DFT results

- clean Ge(100)-p(2×2) with buckled dimers, B atom (in B2H6; bonded to 3 H, and to Ge of the surface) of reacted B2H6 (rearranged), surface concentration Γ = 0.78 nm⁻²: r2SCAN ΔSCF on r2SCAN+rVV10 geometries (remark: not checked against measurements; other products may be lower) BE(B 1s) − BE(B 1s, B bonded to 4 H and B in B2H6 gas) -3.68 eV, B 1s chemical shift in the initial-state approximation, referenced to boron bonded to 4 H and one B in the free B2H6 molecule -0.68 eV, B 1s BE shift due to final-state effects (ref. B bound to 4 H and B in B2H6 vapour) -3.00 eV
- amorphous Ta2O5 with 4.7 OH/nm², reaction [C2H3O2]* + Ru(tmm)(CO)3 → [C2H3O2]Ru(tmm)(CO)2* + CO (Ru(tmm)(CO)3 = tricarbonyl(trimethylenemethane)ruthenium) at a full inhibitor layer of acetic acid (bound by AcOH + OH* → C2H3O2* + H2O; 3.9 per nm²), 1.27 nm² surface unit cell, gas-phase pressure of 10 Pa: transition-state theory on HSE06-D3(BJ)//r2SCAN+rVV10 (remark: not checked against measurements; from a constrained structure, not a true saddle; one patch of a glass that a learned potential made; the slab has a lower form; with estimated vibrations) log10 of the net rate per site in s⁻¹ at 150 °C, for this reaction in the absence of competing ones -14.4, log10 of the net rate per site in s⁻¹ at 250 °C, for this reaction in the absence of competing ones -11.8, log10 of the net rate per site in s⁻¹ at 350 °C, for this reaction in the absence of competing ones -10.0
- Σ59 (3 3 10)[1-10] symmetric tilt grain boundary in bcc Nb: r2SCAN nearest-neighbour Nb–Nb spacing (minimum) 2.44 Å
- gas-phase reaction MoO2Br2 + cyclo[OSiH2OSiH2OSiH2] → MoO2(OSiH2OSiH2OSiH2Br)Br, second reactant: a molecular model of a siloxane ring of three Si; surface modeled: silica: ωB97M-V//ωB97X-D3(BJ) (remark: not checked against measurements) activation enthalpy at 298 K relative to the separated reactants on the singlet surface 83.9 kJ mol⁻¹
- gas-phase dissociative ionization e⁻ + BCl3(OMe2) → BCl3 + Me2O⁺ + 2 e⁻: PBE0-D3(BJ)//ωB97X-D3(BJ) (remark: not checked against measurements) thermochemical reaction threshold ΔE(0 K) 10.07 eV
- ZrN (Fm-3m), Na migration by the vacancy mechanism, on Zr's site, paired with a vacancy of Zr: r2SCAN (remark: this method missed its lab check) diffusion activation energy at constant vacancy concentration 3.86 eV
- ZrAl (Cmcm), randomly placed Al atoms on Zr sites, 6.2 per 100 lattice sites, or 12% of the Zr sites, atoms at rest, averaged over directions: r2SCAN + Kubo-Greenwood on PBEsol geometries (remark: not checked against measurements) electrical resistivity in the T → 0 limit 139 micro-ohm cm, residual resistivity per unit defect concentration 22 μΩ cm per % of sites
- Ru(0001) with a quarter monolayer of atomic oxygen adsorbed at hcp hollows in a (2×2) arrangement, Cl atom (bonded to Ta, and to 2 Ru of the surface) of intact adsorbed TaCl5, surface concentration Γ = 0.99 nm⁻²: RPBE ΔSCF on r2SCAN+rVV10 geometries (remark: its lab check passed, but had no case like this) binding energy E_b of the chlorine 2p3/2 level with respect to the Fermi energy after calibration to one experimental line 198.89 eV
- Hf5Si4 (P41212): RPBE//rev-vdW-DF2 (remark: not checked against measurements) free energy of formation at 200 °C from harmonic phonons -0.759 eV/atom, free energy of formation at 300 °C from harmonic phonons -0.756 eV/atom, free energy of formation at 400 °C from harmonic phonons -0.753 eV/atom
- β-gallia (C2/m), Li_Ga center, Ga site, CN = 4 (O), d_avg = 1.84 Å, M = 2 μB (q = 0), 1 μB (q = -1): HSE06 (remark: the host also self-traps holes; such energies were too low in their lab check) vertical optical emission energy, defect to valence band, charge -1 before capture 0.31 eV, Franck-Condon photoionization energy for hole release from charge 0 2.54 eV
- non-crystalline InGaZnO4 formed by cooling at 3 kelvin per picosecond, In atom (bonded to 6 O; 3.96 Å from the defect) at an O vacancy (charge +2; the missing O was bonded to 3 In; nearest metals In at 2.3 Å, In at 2.6 Å, In at 2.7 Å, Ga at 2.8 Å and Ga at 3.1 Å): r2SCAN (remark: not checked against measurements; a learned potential made the glass; without the cell's charged background, about 0.2 eV higher per unit of positive charge; with the core hole its sign may differ) In 1s BE shift (initial state only) vs. mean In BE of the defect-free film -0.27 eV, In 1s binding energy shift in the initial-state approximation, relative to the same atom without the defect -0.02 eV
- gaseous ZnCl2(AsH3), name: (arsine)dichlorozinc: B2GP-PLYP-D3(BJ)//ωB97X-D3(BJ) (remark: not checked against measurements; DFT may falsely share the charge between the ion's pieces) adiabatic ionisation energy (cation relaxes to weakly associated fragments) 9.43 eV
- Zr2NiAs2 (P63/mmc), DFT-r2SCAN optimised crystal structure: r2SCAN + Boltzmann transport with a constant mean free path (remark: not checked against measurements) three-axis-averaged transverse orbital Δρ/ρ(0) at Bℓ = 100 T nm (ℓ the mean free path) 3.1 %, three-axis-averaged transverse orbital Δρ/ρ(0) at Bℓ = 1000 T nm (ℓ the mean free path) 110 %, ordinary (orbital) longitudinal magnetoresistance averaged over three axes at a field–mean-free-path product of 100 T nm 1.4 %, ordinary (orbital) longitudinal magnetoresistance averaged over three axes at a field–mean-free-path product of 1000 T nm 20 %
- MnP-type NiSi(010) / 4 atomic planes of rock-salt TiN(001) / MnP-type NiSi(010) junction, stack listed bottom to top, 5:16:5 surface unit cells, maximum strain 3%, twist between close-packed rows of successive crystals 3° then 3°: LAK + Landauer transport (remark: the same calculation in r2SCAN missed its lab check on sharp joins of pure metals; an idealized interface; a lower structure may exist) area-normalized resistance 4.03 fΩ m², mean reflection coefficient for electrons 69.4 %, Landauer conductance divided by cross-sectional area 0.1720 ×10¹⁵ S/m²
- amorphous InGaO_x (In/Ga = 3/1), O atom (of a hydroxyl; neighbours Ga at 2.12 Å (which has 5 O), In at 2.23 Å (5 O), In at 2.25 Å (5 O); H at 0.989 Å; 0.99 Å from the defect) at interstitial H (charge +1; as a hydroxyl; nearest metals In at 2.4 Å, Ga at 2.6 Å, In at 2.7 Å, In at 2.9 Å and Ga at 3.2 Å): r2SCAN ΔSCF (remark: a learned potential made the glass; without the cell's charged background, about 0.2 eV higher per unit of positive charge) O 1s core-level shift (CLS) from the mean O binding energy in the pristine film 2.20 eV
- BAs (F-43m), perfect 60° dislocation, Burgers vector 1/2⟨110⟩, line along ⟨110⟩, glide plane (111), core structure: glide set, with a 5/7 ring and a single period, dipole array with cores 17 Å apart: HSE06 on r2SCAN geometries (remark: not checked against measurements; the cell has little or no gap, so it may not be converged) dislocation line energy (core + elastic), average of the As and B cores 1.812 eV/Å
- otherwise clean Si(001)-2×1, band of the Si-Si stretch of SiH2 bonded to two Si (mixed with the motion of the slab's own bonds; the higher in wavenumber of 2 such; one mode per cell) at the reacting site before the step SiH2* → Si* + H2(g) (bridging the two atoms of one dimer (Si and Si)), 2.4 nm² cell: rev-vdW-DF2 wave number (harmonic) 494 1/cm
- zincblende indium(III) antimonide (F-43m), S_Sb center: r2SCAN+rVV10 with HSE06 band edges + a hydrogenic model with r2SCAN's band mass (remark: an unsure finite-size correction; spin-orbit coupling matters here, and is left out; this method missed its lab check) (+1/0) charge transition level above the VBM 0.36 eV, (+1/0) charge transition level below the CBM 0.00 eV
- Ti-for-Al substitution in the TiN(001)/a-Al2O3/TiN(001) stack (excess O: 5.2 nm⁻²), 2.2 angstrom from the electrode's outer atomic plane at interface no. 1, bonding partners 1 N and 5 O, 8.6×10¹³ per square centimetre: LAK (remark: one site in one model; not checked against measurements) formation energy at the electrode's Fermi level (against hcp Ti and fcc Al) -0.75 eV
- Heusler Cu2ZrAl (Fm-3m), (110) top surface, current along [1-10], single crystal with fully diffuse surfaces: r2SCAN + a Boltzmann size-effect model (remark: not checked against measurements; its bulk resistivity comes from a calculation that missed its lab check) line resistivity at 295 K (5 nm CD, aspect ratio 1) 43.2 micro-ohm cm, line resistivity at 295 K (10 nm CD, aspect ratio 1) 29.2 micro-ohm cm, line resistivity at 295 K (20 nm CD, aspect ratio 1) 22.5 micro-ohm cm
- amorphous SiO2 with 4.1 OH per nm², etch step (*O)2SiF(OH) + HF(g) → (*O)SiF2(OH) + *OH (HF breaking the Si-O back bond), at a site where one Si atom starts bonded to F at 1.59, O at 1.59, O at 1.61, O at 1.63 Å, 1.45 nm² cell: ωB97M-V//r2SCAN+rVV10 with a CCSD(T) cluster correction (remark: r2SCAN+rVV10 missed its lab check on barriers; a higher saddle may lie on the way; one patch of a glass that a learned potential made; one site of one small amorphous model; the reference surface relaxed to a lower form; the surface is metastable, as it has a lower form) energy barrier from the adsorbed state 1.27 eV, saddle-point energy relative to the separated reactants 0.58 eV, reverse reaction barrier 0.92 eV
- magnesium-containing Σ = 5 (001) twist boundary in face-centred cubic Cu, solute in place of Cu, solute density per area 3.13 nm⁻²: PBEsol + Landauer transport (remark: the same calculation in r2SCAN missed its lab check on pure metals' clean boundaries; may not be converged) Δγ_GB (specific resistance change from the clean GB) 0.025 fΩ m², area-normalized resistance 0.185 fΩ m², mean reflection coefficient for electrons 17.1 %, Landauer conductance divided by cross-sectional area 0.9211 ×10¹⁵ S/m²
- monoclinic hafnium dioxide (P21/c), nearest-neighbor H_i–C_O pair, charge -1, at a 4-fold site of O, C1 symmetry, local vibrational mode: the 2nd highest of 2, a bend or wag of H across its bond to C: HSE06 at r2SCAN's lattice wave number within the harmonic approximation 1106 1/cm
- B2 MgAu: LAK (remark: not checked against measurements) total Fermi surface area, summed over both spins 34.8 Å⁻², average Fermi velocity 14.8 ×10⁵ m/s, N(E_F) 0.261 states/(eV atom)